DFT results

According to vdW-DF2, ordered Hf0.25Ti0.75Zn (I4/mmm) (remark: doubtful: it includes the strain energy of another functional's geometry) has an E_mix (ref. TiZn and HfZn, both P4/mmm) of 20.53 meV atom⁻¹.